Compound; Symmetry; Case; Theory; λe-ph
TiTc3; Fm-3m; spin-orbit: if heavy; linear response in r2SCAN; 0.94
ScTc2; Fd-3m; -; linear response in r2SCAN; 1.22
ordered YSe₀.₇₅S₀.₂₅; Cmmm; -; linear response in r2SCAN; 0.50
Pr6OsTe2; P-62m; -; linear response in r2SCAN; 0.78
CoRhSi₄; I4₁/amd; spin-orbit: if heavy; linear response in r2SCAN; 0.59
Y2GaP; Cmcm; -; linear response in r2SCAN; 0.28
Zr₃Mo₃SiC₅; R3m; -; linear response in r2SCAN; 0.66
Na₄B₅C₅; Cm; -; linear response in r2SCAN; 1.20